DLPNO-CCSD(T)/CBS//B3LYP-D4 plus ωB97M-V/SMD solvation with no outer waters and a literature proton hydration energy predicts that the acid dissociation [WO2Cl(OH)(H2O)2] ⇌ [WO2Cl(OH)2(H2O)]⁻ + H⁺ in water (remark: the same calculation in ωB97M-V/SMD missed its lab check; the method's mean absolute error on like measurements is 4.4 log units) has an acid ionization constant (pK_a) at 25 °C of 1.7. PBE0-D3(BJ)/SMD//B3LYP-D4 with 12 explicit outer waters predicts that the dissociation of [Pd(OH)5(H2O)]⁻ into [Pd(OH)6]²⁻ and H⁺ in water (remark: the same calculation in ωB97M-V/SMD missed its lab check; the method's mean absolute error on like measurements is 2.2 log units) has an acid ionization constant (pK_a) at 25 °C of 6.5. DLPNO-CCSD(T)/CBS//B3LYP-D4 plus ωB97M-V/SMD solvation with no outer waters and a literature proton hydration energy predicts that the aqueous equilibrium [Ta(C3H2O4)(OH)3(H2O)] ⇌ [TaO(C3H2O4)(OH)2(H2O)]⁻ + H⁺ (ligand, in any protonation state: malonate) (remark: the same calculation in ωB97M-V/SMD missed its lab check; the method's mean absolute error on like measurements is 4.4 log units) has an acid ionization constant (pK_a) at 25 °C of -0.2. ωB97M-V/C-PCM//B3LYP-D4 with no outer waters and a literature proton hydration energy gives the dissociation of [RuF4(H2O)2]⁻ into [RuF4(OH)(H2O)]²⁻ and H⁺ in water (remark: the same calculation in ωB97M-V/SMD missed its lab check) an acid ionization constant (pK_a) at 25 °C of 11.4. ωB97M-V/C-PCM//B3LYP-D4 with no outer waters and a literature proton hydration energy gives the dissociation of [TaOCl(OH)3(H2O)]⁻ into [TaOCl(OH)4]²⁻ and H⁺ in water (remark: the same calculation in ωB97M-V/SMD missed its lab check) an acid ionization constant (pK_a) at 25 °C of 7.9. ωB97M-V/C-PCM//B3LYP-D4 with no outer waters and a literature proton hydration energy gives H2O uptake by the [TeO2(OH)]⁻ anion in aqueous solution yielding the [TeO2(OH)2]²⁻ dianion and H⁺ (remark: the same calculation in ωB97M-V/SMD missed its lab check) an acid ionization constant (pK_a) at 25 °C of 22.0. LC-ωPBE-D3(BJ)/SMD//B3LYP-D4 with no outer waters and a literature proton hydration energy gives the acid dissociation [Zn(C6H6O7)(H2O)3] ⇌ [Zn(C6H5O7)(H2O)3]⁻ + H⁺ in water (ligand, in any protonation state: citrate) (remark: the same calculation in ωB97M-V/SMD missed its lab check; the method's mean absolute error on like measurements is 4.1 log units) an acid ionization constant (pK_a) at 25 °C of 3.8. DLPNO-CCSD(T)/CBS//B3LYP-D4 plus ωB97M-V/SMD solvation with no outer waters and a literature proton hydration energy predicts that the ionic dissociation of C6H6O2 in liquid H2O yielding C6H5O2⁻ + H⁺ (ligand, in any protonation state: catecholate) (remark: the same calculation in ωB97M-V/SMD missed its lab check; the method's mean absolute error on like measurements is 3.2 log units) has an acid ionization constant (pK_a) at 25 °C of 13.5. DLPNO-CCSD(T)/CBS//B3LYP-D4 plus ωB97M-V/SMD solvation with no outer waters and a literature proton hydration energy predicts that the aqueous-phase reaction SiF(OH)3 + H2O → SiF(OH)4⁻ + H⁺ (remark: the same calculation in ωB97M-V/SMD missed its lab check; the method's mean absolute error on like measurements is 4.4 log units) has an acid ionization constant (pK_a) at 25 °C of 12.0. ωB97M-V/SMD//B3LYP-D4 with no outer waters and a literature proton hydration energy predicts that the aqueous equilibrium [As(OH)2(H2O)]⁺ ⇌ [As(OH)3] + H⁺ (remark: this method missed its lab check; the method's mean absolute error on like measurements is 4.1 log units) has an acid ionization constant (pK_a) at 25 °C of -10.3 and a ΔG°_rxn(25 °C) of -58.6 kJ mol⁻¹. ωB97M-V/SMD//B3LYP-D4 with 12 explicit outer waters predicts that the loss of H⁺ and H2O from [In(C6H5O2)(H2O)5]²⁺ to give [In(C6H4O2)(H2O)4]⁺ in aqueous solution (ligand, in any protonation state: catecholate) (remark: this method missed its lab check; the method's mean absolute error on like measurements is 1.6 log units) has an acid ionization constant (pK_a) at 25 °C of 1.0 and a ΔG°_rxn(25 °C) of 5.8 kJ mol⁻¹. PBE0-D3(BJ)/SMD//B3LYP-D4 with 12 explicit outer waters predicts that the dissociation of [Cu(C5H7O2)(H2O)4]⁺ into [Cu(C5H7O2)(OH)(H2O)3] and H⁺ in aqueous solution (ligand, in any protonation state: acetylacetonate) (remark: the same calculation in ωB97M-V/SMD missed its lab check; the method's mean absolute error on like measurements is 2.2 log units) has an acid ionization constant (pK_a) at 25 °C of 6.2. r2SCAN-D4/SMD//B3LYP-D4 with no outer waters and a literature proton hydration energy predicts that the aqueous equilibrium [Al(H2O)6]³⁺ ⇌ [Al(OH)(H2O)5]²⁺ + H⁺ (remark: the same calculation in ωB97M-V/SMD missed its lab check; the method's mean absolute error on like measurements is 4.0 log units) has an acid ionization constant (pK_a) at 25 °C of -1.2. r2SCAN-D4/SMD//B3LYP-D4 with 12 explicit outer waters gives the loss of H⁺ and H2O from [Ru(C2H7O7P2)(H2O)5]²⁺ to give [Ru(C2H6O7P2)(H2O)4]⁺ in aqueous solution (ligand, in any protonation state: 1-hydroxyethane-1,1-diphosphonate) (remark: the same calculation in ωB97M-V/SMD missed its lab check; the method's mean absolute error on like measurements is 2.6 log units) an acid ionization constant (pK_a) at 25 °C of -3.0. r2SCAN-D4/SMD//B3LYP-D4 with 12 explicit outer waters gives the deprotonation of [MoF(H2O)5]²⁺ in water to give [MoF(OH)(H2O)4]⁺ and H⁺ (remark: the same calculation in ωB97M-V/SMD missed its lab check; the method's mean absolute error on like measurements is 2.6 log units) an acid ionization constant (pK_a) at 25 °C of 3.8. DLPNO-CCSD(T)/CBS//B3LYP-D4 plus ωB97M-V/SMD solvation with no outer waters and a literature proton hydration energy predicts that the aqueous equilibrium [TiO(C2H5NO2)(H2O)4]²⁺ ⇌ [Ti(C2H5NO2)(OH)3(H2O)2]⁺ + H⁺ (ligand, in any protonation state: glycinate) (remark: the same calculation in ωB97M-V/SMD missed its lab check; the method's mean absolute error on like measurements is 4.4 log units) has an acid ionization constant (pK_a) at 25 °C of 5.9. ωB97M-V/SMD//B3LYP-D4 with 12 explicit outer waters plus a DLPNO-CCSD(T) correction found without them gives the dissociation of [Ge(C2O4)(OH)3(H2O)]⁻ into [Ge(C2O4)(OH)4]²⁻ and H⁺ in water (ligand, in any protonation state: oxalate) (remark: the same calculation in ωB97M-V/SMD missed its lab check; the method's mean absolute error on like measurements is 1.9 log units) an acid ionization constant (pK_a) at 25 °C of 7.2. r2SCAN-D4/SMD//B3LYP-D4 with no outer waters and a literature proton hydration energy gives the aqueous equilibrium [MnO2(OH)2] ⇌ [MnO3(OH)]⁻ + H⁺ (remark: the same calculation in ωB97M-V/SMD missed its lab check; the method's mean absolute error on like measurements is 4.0 log units) an acid ionization constant (pK_a) at 25 °C of -1.5. r2SCAN-D4/SMD//B3LYP-D4 with no outer waters and a literature proton hydration energy predicts that the acid dissociation [Ge(HO2)(OH)3(H2O)] ⇌ [Ge(HO2)(OH)4]⁻ + H⁺ in water (ligand, in any protonation state: peroxide) (remark: the same calculation in ωB97M-V/SMD missed its lab check; the method's mean absolute error on like measurements is 4.0 log units) has an acid ionization constant (pK_a) at 25 °C of 3.1. PBE0-D3(BJ)/SMD//B3LYP-D4 with no outer waters and a literature proton hydration energy gives the aqueous equilibrium [Cr(NH3)4(H2O)2]³⁺ ⇌ [Cr(NH3)4(OH)(H2O)]²⁺ + H⁺ (remark: the same calculation in ωB97M-V/SMD missed its lab check; the method's mean absolute error on like measurements is 4.1 log units) an acid ionization constant (pK_a) at 25 °C of 1.7. r2SCAN-D4/SMD//B3LYP-D4 with 12 explicit outer waters gives H2O uptake by the [GeF2(OH)3]⁻ anion in aqueous solution yielding the [GeF2(OH)4]²⁻ dianion and H⁺ (remark: the same calculation in ωB97M-V/SMD missed its lab check; the method's mean absolute error on like measurements is 2.6 log units) an acid ionization constant (pK_a) at 25 °C of 7.5. r2SCAN-D4/SMD//B3LYP-D4 with 12 explicit outer waters predicts that the ionization equilibrium [Ag(NH2OH)(H2O)2]⁺ ⇌ H⁺ + [Ag(NH2OH)(OH)] + H2O in aqueous media (ligand, in any protonation state: hydroxylamine) (remark: the same calculation in ωB97M-V/SMD missed its lab check; the method's mean absolute error on like measurements is 2.6 log units) has an acid ionization constant (pK_a) at 25 °C of 5.5. r2SCAN-D4/SMD//B3LYP-D4 with no outer waters and a literature proton hydration energy predicts that the aqueous equilibrium H3P2O7⁻ ⇌ H2P2O7²⁻ + H⁺ (ligand, in any protonation state: pyrophosphate) (remark: the same calculation in ωB97M-V/SMD missed its lab check; the method's mean absolute error on like measurements is 3.4 log units) has an acid ionization constant (pK_a) at 25 °C of 2.2. ωB97M-V/SMD//B3LYP-D4 with no outer waters and a literature proton hydration energy predicts that the aqueous equilibrium C10H15N2O8⁻ ⇌ C10H14N2O8²⁻ + H⁺ (ligand, in any protonation state: ethylenediaminetetraacetate) (remark: this method missed its lab check; the method's mean absolute error on like measurements is 3.0 log units) has an acid ionization constant (pK_a) at 25 °C of 2.8 and a ΔG°_rxn(25 °C) of 15.8 kJ mol⁻¹. PBE0-D3(BJ)/SMD//B3LYP-D4 with no outer waters and a literature proton hydration energy predicts that the acid dissociation [Si(H3SiO4)(OH)3] ⇌ [Si(H2SiO4)(OH)3]⁻ + H⁺ in water (ligand, in any protonation state: silicate) (remark: the same calculation in ωB97M-V/SMD missed its lab check; the method's mean absolute error on like measurements is 4.1 log units) has an acid ionization constant (pK_a) at 25 °C of 11.9. ωB97M-V/SMD//B3LYP-D4 with 12 explicit outer waters predicts that the dissociation of [Ni(C3H3O4)(H2O)4]⁺ into [Ni(C3H2O4)(H2O)4] and H⁺ in aqueous solution (ligand, in any protonation state: malonate) (remark: this method missed its lab check; the method's mean absolute error on like measurements is 1.6 log units) has an acid ionization constant (pK_a) at 25 °C of 3.3 and a ΔG°_rxn(25 °C) of 18.6 kJ mol⁻¹. DLPNO-CCSD(T)/CBS//B3LYP-D4 plus ωB97M-V/SMD solvation with no outer waters and a literature proton hydration energy gives the ionization equilibrium [Cd(OH)(H2O)5]⁺ ⇌ H⁺ + [Cd(OH)2(H2O)3] + H2O in aqueous media (remark: the same calculation in ωB97M-V/SMD missed its lab check; the method's mean absolute error on like measurements is 4.4 log units) an acid ionization constant (pK_a) at 25 °C of 10.4. DLPNO-CCSD(T)/CBS//B3LYP-D4 plus ωB97M-V/SMD solvation with no outer waters and a literature proton hydration energy predicts that the acid dissociation [CrO2Cl(OH)] ⇌ [CrO3Cl]⁻ + H⁺ in water (remark: the same calculation in ωB97M-V/SMD missed its lab check; the method's mean absolute error on like measurements is 4.4 log units; a large T1 diagnostic) has an acid ionization constant (pK_a) at 25 °C of -9.6. r2SCAN-D4/SMD//B3LYP-D4 with 12 explicit outer waters predicts that the aqueous equilibrium [Cu(C2H3O2)(H2O)] ⇌ [Cu(C2H3O2)(OH)]⁻ + H⁺ (ligand, in any protonation state: acetate) (remark: the same calculation in ωB97M-V/SMD missed its lab check; the method's mean absolute error on like measurements is 2.6 log units) has an acid ionization constant (pK_a) at 25 °C of 4.9. LC-ωPBE-D3(BJ)/SMD//B3LYP-D4 with no outer waters and a literature proton hydration energy predicts that the ionization equilibrium [Ge(OH)(H2O)3]⁺ ⇌ H⁺ + [Ge(OH)2(H2O)] + H2O in aqueous media (remark: the same calculation in ωB97M-V/SMD missed its lab check; the method's mean absolute error on like measurements is 4.1 log units) has an acid ionization constant (pK_a) at 25 °C of -3.5. r2SCAN-D4/SMD//B3LYP-D4 with 12 explicit outer waters gives the deprotonation of [Co(C2H7NO)(H2O)4]²⁺ in water to give [Co(C2H7NO)(OH)(H2O)3]⁺ and H⁺ (ligand, in any protonation state: ethanolamine) (remark: the same calculation in ωB97M-V/SMD missed its lab check; the method's mean absolute error on like measurements is 2.6 log units) an acid ionization constant (pK_a) at 25 °C of 4.6. r2SCAN-D4/SMD//B3LYP-D4 with 12 explicit outer waters predicts that the aqueous equilibrium [PbCl(H2O)3]⁺ ⇌ [PbCl(OH)(H2O)2] + H⁺ (remark: the same calculation in ωB97M-V/SMD missed its lab check; the method's mean absolute error on like measurements is 2.6 log units) has an acid ionization constant (pK_a) at 25 °C of 7.6.